Simulation summary

MS2 run on monoclinic Al3 N2 O6 Sc3 (space group #12), neutral Sc vacancy (6-fold site), 28-atom cell, μi = μi(pure element) (remark: doubtful: it includes the strain energy of another functional's geometry) finished: defect formation energy = 9.38 eV
r2SCAN meta-GGA run on AgIBr2 (space group C2/m), (100) surface, 3.7 Å film finished: γ_surf = 0.11 J/m²
r2SCAN meta-GGA run on monoclinic Cd3 Hg1 Mg2 S6 (space group #8), neutral S vacancy (next to 3 Cd and 1 Mg), 36-atom cell, μi = μi(pure element) finished: defect formation energy = 3.05 eV
SCAN+rVV10 run on ScCuSnSe2Te (space group Cmcm), (110) surface, 11.3 Å film finished: ionization potential (IP) = 5.28 eV
HSE12 run on cubic Ni1 Pt1 Sc1 Sn1 (space group #216), neutral Sn-on-Pt antisite defect, 32-atom simulation cell finished: electronic DOS in a window of about ±0.4 eV centered on the Fermi energy = 0.301 states/eV per atom
r²SCAN+SOC run on trigonal Ba1 Ga2 Pd2 Sr1 (space group #164), neutral Ba self-interstitial, 24-atom simulation cell finished: electronic DOS in a window of about ±0.4 eV centered on the Fermi energy = 0.611 states/eV per atom
DFT-LDA run on triclinic Ge1 S4 Se4 Si1 Sn2 (space group #1) (remark: doubtful: the gap is so narrow that the bands may be inverted) finished: CBM effective mass = 0.52 m_0
DFT (PBEsol) run on FeCu4S4 (space group I-42m), neutral Cu-on-S antisite, 36-atom cell finished: electronic DOS in a window of about ±0.4 eV centered on the Fermi energy = 0.441 states/eV per atom, spin polarisation near the Fermi level = 14.98 %, net spin magnetic moment per cell = 16.51 Bohr magnetons, largest on-site spin moment = 2.915 Bohr magnetons
PBEsol+DMFT run on tetragonal Ag4 Co1 Sc5 (space group #123), (1 0 1) surface plane, 9.6 Å thick layer finished: largest local d moment surviving at long times in the paramagnet = 0.263 Bohr magnetons, max. instantaneous d moment = 1.470 Bohr magnetons, quasiparticle mass enhancement 1/Z = 1.027
DFT (PBEsol) run on cubic In1 Ir2 Mg1 (space group #225), neutral Mg-on-In antisite defect, 32-atom cell, μi = μi(pure element) (remark: doubtful) finished: defect formation energy = 0.02 eV
HSE06 hybrid DFT run on monoclinic Cs1 I4 Tl1 (space group #14) finished: calculated energy gap between occupied and unoccupied states = 2.333 eV
optB88-vdW run on rhombohedral Cu1 In4 Pt2 (space group #166), Ag-for-Pt substitution, 1 of 8 replaced finished: electronic DOS in a window of about ±0.4 eV centered on the Fermi energy = 0.430 states/eV per atom
r²SCAN+D3(BJ) run on trigonal Al2 Ga1 In1 N4 (space group #156) finished: calculated width of the largest electronic gap close to EF = 1.388 eV, calculated energy gap between occupied and unoccupied states = 1.388 eV
DFT-LDA run on monoclinic Al2 As1 In3 Sb4 (space group #5), neutral In-on-Sb antisite defect (next to 1 Al and 3 In), 30-atom cell, μi = μi(pure element) (remark: doubtful: it includes the strain energy of another functional's geometry) finished: defect formation energy = 1.73 eV
r²SCAN+SOC run on tetragonal Bi2 Pd9 Zn1 (space group #123), neutral Zn-on-Pd antisite defect (site 4 of 4), 24-atom simulation cell finished: electronic DOS in a window of about ±0.4 eV centered on the Fermi energy = 0.389 states/eV per atom
DFT (PBEsol) run on monoclinic Al1 Ga1 In1 P3 (space group #9), (0 1 0) surface plane, 5.9 Å thick layer finished: ionization potential (IP) = 5.30 eV
DFT-LDA run on triclinic Ag2 Ga1 In1 S6 Zn2 (space group #1) finished: CBM effective mass = 0.12 m_0
DFT (PBEsol) run on rhombohedral S2 Se1 Y4 (space group #166), (11-20) surface plane, 9.6 Å thick layer finished: electronic DOS in a window of about ±0.2 eV centered on the Fermi energy = 0.752 states/eV per atom
SevenNet-l3i5+D3(BJ) (machine-learned potential) run on Zn2SiO4-V, B-for-Si substitution, 1 of 4 replaced finished: substitutional energy = 3.51 eV
HSE12s run on Li2PtBr6 (space group P-31m), sheet, 1 layer finished: EA = 4.87 eV
HSE06 hybrid DFT run on cubic Ru1 Ta3 (space group #223), Mn-for-Ru substitution, 1 of 8 replaced finished: substitutional energy = 3.37 eV
MVS run on PdAu4In (space group C2/m), (100) surface, 17.4 Å film finished: calculated electronic band gap = 0.00 eV
HLE16 run on tetragonal In1 Ru2 Ta1 (space group #123), (1 1 0) surface plane, 6.7 Å thick layer finished: work function Φ = 4.88 eV
HSE06 hybrid DFT run on tetragonal Br1 Cl1 Cu1 O2 Sr2 (space group #107) finished: calculated electronic band gap = 0.00 eV